Calculated properties

crystal  symmetry  theory  smallest separation between any silicon atom and another atom [Å]
monoclinic SiC  Cm  GGA-PBEsol  1.844